Calculations on gaseous TeCl3 (name: tellurium trichloride) with binary-encounter-Bethe (BEB) theory on G0W0 levels//ωB97X-D3(BJ) (remark: not checked against measurements) yield an incident electron energy at maximum ionization cross section of 64 eV.
With r2SCAN ΔSCF on HSE06 geometries, we obtain for an N atom (bonded to 4 Si at 1.78 to 1.96 Å; 2.1 Å from the defect's centre; 4.1 Å into the amorphous Si3N4 from the interface at the N face (000-1) of Al0.25Ga0.75N) at an N vacancy (charge +3; 4.0 Å into the amorphous Si3N4 from the interface at the N face (000-1) of Al0.25Ga0.75N) in a stack of Si3N4 on the polar faces of Al0.25Ga0.75N (remark: atoms' shifts narrowly missed their lab check; one small model of the interface; includes this model's interface dipole) a ΔEB(N 1s) with respect to the mean EB inside the Al0.25Ga0.75N without the defect of 2.58 eV.
Calculations on the etch step *Ga + *AsH2 + HBr(g) → *Ga-Br + AsH3(g) (HBr turning AsH2 into AsH3, with its Br going to Ga; once the site has reacted with 2 HBr) on bare In0.5Ga0.5As(110) (1.46 nm² cell) with r2SCAN+rVV10 (remark: not checked against measurements; the alloy is an ordered stand-in) yield an energy of reaction for infinitely separated reactants and products of 0.01 eV and a ΔE (separated reactants → adsorbed products) of -0.09 eV.
Calculations on gaseous W(PF3)4 (name: tetrakis(trifluorophosphine)tungsten) with binary-encounter-Bethe (BEB) theory on G0W0 levels//ωB97X-D3(BJ) (remark: not checked against measurements) yield a maximum total ionisation cross section by electron impact of 29.7 Å² and an incident electron energy at maximum ionization cross section of 100 eV.
Calculations on missing O atom with F added, near the boundary of amorphous HfO2 on amorphous SiO2 (0.8 Å into the amorphous SiO2 from interface 1) with hybrid DFT (HSE06) (remark: one site in one model; not checked against measurements) yield a F binding energy at fixed charge state q = +1 (free-atom reference, positive = bound) of 6.23 eV, an energy released on binding a free F atom, with the Fermi level at mid-gap of amorphous HfO2 of 4.91 eV and a binding energy with respect to atomic F (positive = exothermic binding) at EF = EC of amorphous HfO2 of 2.13 eV.
With DFT (r2SCAN), we obtain for F trapped at a vacancy of Si in MoSi2 in I4/mmm (F next to 1 Mo and 4 Si) a nearest F–Mo separation of 2.14 Å, a nearest F–Si separation of 2.49 Å and a distance from F to the nearest ideal Si lattice site (vacant) of 0.51 Å.
With hybrid DFT (HSE06), we obtain for a rhodium-for-silicon substitution (Rh_Si) in β-Si3N4 (charge 0, spin 1/2, about Cs symmetry, nucleus: N with 2 Si at 1.71 to 1.72 Å and 1 Rh at 1.84 Å, 1.84 Å from the atom with the most spin) a site-projected net spin of p character (PAW sphere) of 0.050 electrons.
With r2SCAN on r2SCAN+rVV10 geometries, we obtain for a surface O atom (bonded to 3 Zr, and to Hf of the adsorbate; 0.8 Å below the adsorbate-free surface's top heavy atom) beside the adsorbed product of the step Hf(NMe2)3* → Hf(NMe2)2* + NMe2* (earlier: Hf(NMe2)4 dissociates at its bond to NMe2) on pristine monoclinic ZrO2(-111) (coverage 0.75 per nm²) (remark: the product may have lower forms) a ground-state Bader charge of O of -1.35 e and a Q_Bader of O (final state, incl. core-hole charge) of -0.84 e.